DFT results

r²SCAN predicts that CaZnIn₃ [I4mm] has a shear modulus of 28.0 GPa, a Young's modulus of 70.9 GPa, a Poisson ratio of 0.26, a density of 6.04 g/cm³, a hydrostatic bulk modulus of 49.9 GPa and a universal anisotropy index of 0.23.
HSE gives Rb3LiPa2S6 [C2/m] a computed least direct gap of 2.19 eV.
r²SCAN gives RhPd₃B₂ [Pm] an energy of formation of -0.3 eV per atom.
r²SCAN predicts that Ca₃Ag₈Bi [R3m] has a nearest neighbours (Ag–Ag) of 2.80 Å, a nearest neighbours (Ca–Ag) of 3.20 Å and a nearest neighbours (Ag–Bi) of 3.31 Å.
HSE predicts that CsSmSiS₄ [P2₁2₁2₁] (remark: 4f levels left out) has a computed least direct gap of 3.84 eV.
r²SCAN predicts that ordered Zr₀.₂₅Ti₀.₇₅Si [Pm] has a volume of 16 Å³ per atom.
r²SCAN gives ordered Mg₀.₅Zn₀.₅Ag [I4̄m2] an interband ε2 (0.5 eV) of 37, an interband ε2 (0.75 eV) of 59, an interband ε2 (1 eV) of 55, an interband ε2 (1.25 eV) of 30, an interband ε2 (1.5 eV) of 20 and an interband ε2 (2 eV) of 14.
r2SCAN shifted to the HSE06 gap + spin-orbit coupling gives Pb₂Bi₂Se₂S₃ [P3̄m1] a refractive index at long wavelengths of 4.30, an electronic permittivity of 18.5, a refractive index at 589 nm of 5.14, a birefringence at long wavelengths of 0.279, a birefringence at 589 nm of 0.091 and an onset of direct absorption at 1 per μm of 0.52 eV.